When Sb$_4$Te$_3$ (R$\bar{3}$m, #166) (-1.5% [11$\bar{2}$0] uniaxial strain) is calculated with DFT-r2SCAN, the lattice constant a is 4.311 Å, the lattice constant c is 43.89 Å, the density is 6.194 g/cm³, the mean distance to the nearest neighbour is 2.998 Å, the shortest distance from Sb to its first shell of neighbours is 2.909 Å and the longest distance from Sb to its first shell of neighbours is 3.179 Å. As measured, unstrained Sb4Te3 (laitakarite type, R-3m) has a = 4.26, c = 41.55 Å.
When ScO$_2$ (I4$_1$/amd, #141) is calculated with DFT-r2SCAN, the formation energy is -2.64 eV per atom.
When V$_2$SnTe$_4$ (C2/m, #12) is calculated with PET-OMat-S (machine-learned potential), the shear modulus (Hill average) is 22.50 GPa, the Young's modulus (Hill average) is 55.14 GPa, the Poisson's ratio (Hill average) is 0.226, the longitudinal speed of sound in a polycrystal is 3.104 km/s, the transverse speed of sound in a polycrystal is 1.848 km/s and the elastic Debye temperature is 204.8 K.
When MoN (P6$_3$/mmc, #194) (-0.5% biaxial strain parallel to (11$\bar{2}$0)) is calculated with DFT-r2SCAN, the strain normal to the (11-20) plane is 0.349 %.
When MgAu$_3$ (I4/mmm, #139) is calculated with DFT-PBEsol, the bulk modulus is 135 GPa.
When Rb3SbBr6 (Fm-3m) (at 6 GPa) is calculated with DFT-r2SCAN, the volume is 34.2 Å³ per atom.
We ran PET-OMat-S (machine-learned potential) on BiGa$_4$Nb$_4$Sb$_3$ (I4mm, #107) (remark: without LO-TO splitting) and found that its highest zone-center phonon is 219 cm⁻¹.
We ran DFT-HSE06 on Na$_2$GeMoN$_4$ (I$\bar{4}$, #82) and found that its elastic constant C13 is 64.38 GPa, its elastic constant C33 is 106.6 GPa, its elastic constant C44 is 58.02 GPa, its Poisson's ratio (Hill average) is 0.266, its longitudinal speed of sound in a polycrystal is 5.946 km/s and its transverse speed of sound in a polycrystal is 3.360 km/s.
We ran DFT (LDA) on Fe$_7$Si (I4/mmm, #139) and found that its density of states within about 0.2 eV of the Fermi level is 0.938 states/eV per atom, its spin polarisation near the Fermi level is 32.10 %, its shear modulus (Hill average) is 117.5 GPa, its Young's modulus (Hill average) is 305.0 GPa, its elastic constant C11 is 436.5 GPa and its elastic constant C12 is 94.29 GPa.
When WSbBi (I4/mmm, #139) (+1.6% [001] uniaxial strain) is calculated with rev-vdW-DF2, the density of states within about 0.2 eV of the Fermi level is 0.468 states/eV per atom, the energy relative to the unstrained cell is 0.470 meV/atom and the uniaxial stress, positive in tension is 0.697 GPa.
When TiAg$_2$S$_3$ (Cmc2$_1$, #36) is calculated with DFT-PBEsol, the volume is 20.8 Å³ per atom.
We ran DFT-HSE06 on VFeSc$_2$O$_6$ (R3, #146) ((0001)-plane biaxial strain: -2.4%, cell clamped out of plane) and found that its magnetic moment is 0.70 μB per atom.
We ran rev-vdW-DF2 on Sn$_2$As$_2$Se$_5$ (P$\bar{3}$m1, #164) and found that its formation energy is -0.26 eV per atom.
When SnMg$_2$SiN$_4$ (I$\bar{4}$, #82) is calculated with evGW@r²SCAN, the computed smallest direct gap is 4.353 eV.
When Pt$_2$WSe$_3$Te$_3$ (Cm, #8) (at p = 4 GPa) is calculated with rVV10, the density of states within about 0.2 eV of the Fermi level is 0.645 states/eV per atom, the shear modulus (Hill average) is 27.60 GPa, the Young's modulus (Hill average) is 73.50 GPa and the Poisson's ratio (Hill average) is 0.332.
We ran DFT-r2SCAN on MnCo$_4$AgSe$_8$ (F$\bar{4}$3m, #216) and found that its formation energy is -0.41 eV per atom.
We ran DFT-r2SCAN on ζ-Fe2N-type CV$_2$ (uniaxial [100] strain of +2%, laterally clamped) and found that its mean distance to the nearest neighbour is 2.011 Å, its shortest distance from V to its first shell of neighbours is 2.011 Å and its longest distance from V to its first shell of neighbours is 2.049 Å.
We ran B1WC on ZrNH (P4/nmm, #129) and found that its computed band gap is 0.87 eV.
We ran SOGGA11 on Ga$_4$NPAs$_2$ (Pmm2, #25) and found that its energy relative to the P-4m2 order is -6.477 meV/atom.
We ran DFT-HSE06 on LuCl$_3$ (P6$_3$/m, #176) and found that its computed band gap is 5.20 eV.
We ran DFT-r2SCAN on NiCo$_5$Al$_2$ (I4/mmm, #139) and found that its computed band gap is 0.00 eV.
When AlInSc$_2$N$_4$ (P4mm, #99) is calculated with r²SCAN0, the computed band gap is 2.27 eV.
We ran DFT-PBEsol on AgPt$_4$Eu (F$\bar{4}$3m, #216) (remark: not the ground state) and found that its bulk modulus is 176 GPa.
When Cu$_2$PbSiTe$_4$ (I222, #23) (in the BaCu$_2$SiTe$_4$ lattice) is calculated with rev-vdW-DF2, the computed smallest direct gap is 0.453 eV.